DFT results

| compound | case | theory | remark | result |
|---|---|---|---|---|
| bare Ru(0001) substrate | ordered monolayer of the phosphonic acid C10H6F17O3P (R-PO(OH)2 → RPO3H* + ½ H2, R = 1H,1H,2H,2H-perfluorodecyl), coverage 2.27 molecules nm⁻², 1 per surface cell | optB88-vdW on rev-vdW-DF2 geometries | not checked against measurements | per-molecule reaction energy ΔEr (from the uncoated surface and gaseous reactant, ΔEr < 0 favorable) -2.76 eV |
| In-Ga-Zn oxide (amorphous, 2:3:1 metal atomic ratio) | Zn atom (bonded to 4 O; 3.18 Å from the defect) at interstitial H (charge -1; as H on metal; nearest metals In at 2.0 Å, In at 2.0 Å, Ga at 2.6 Å, Zn at 3.2 Å and In at 3.3 Å) | r2SCAN | such values missed their lab check; a learned potential made the glass; usually not the lowest form at this charge | C_Q(⁶⁷Zn) -21.6 MHz; asymmetry parameter η of the electric field gradient tensor 0.57 |
| (101) surface of α-cristobalite SiO2 with a single-silanol density of 4.9 nm⁻² | Cr atom (in ClCrO2; bonded to 2 O and Cl, and to O of the surface) of the adsorbed product of the step O-H* + CrO2Cl2 → O-CrO2Cl* + HCl, at a coverage of 0.61/nm² | r²SCAN+rVV10 | the product may have lower forms | smallest bonded Cr–O distance 1.56 angstrom; max. Cr-O bond distance 1.58 angstrom; bond distance R(Cr–Cl) 2.11 angstrom; Cr(adsorbate)-O(surface) bond distance 1.71 angstrom; vertical distance above the highest heavy atom of the adsorbate-free surface 1.2 angstrom |
| a-SiOCN containing 11 at.% H (Si40O40N18C10H14 cell) | reaction Si-O + CH3OH → Si-OCH3 + H-O of one molecule with one Si-O bond, breaking one 1.63 Å bond, chosen for its low saddle-point energy, between an attacked Si with 4 O ligands and a leaving O linking 2 Si at an angle of 144° | PBE0-D3(BJ) on r²SCAN+rVV10 geometries | the same calculation in r2SCAN+rVV10 missed its lab check on reaction energies; the glass is a bond-switching model | net reaction energy E_rxn (reference: molecule in vacuum and empty glass matrix, negative values favorable) -0.72 eV |